First-principles data

According to B3LYP-D4/C-PCM with 12 explicit outer waters, [In(H₂O)₆]³⁺(aq) (singlet state, octahedral geometry) has a mean bond length from In to water of 2.201 Å, a mean number of hydrogen bonds donated to the outer waters of 12 and a mean number of hydrogen bonds accepted from the outer waters of 2.5.